Calculated properties

crystal  symmetry  theory  hole mass (harmonic mean over directions) [m_e]
PbIn2F4  I4/mmm, #139  DFT-LDA  1.948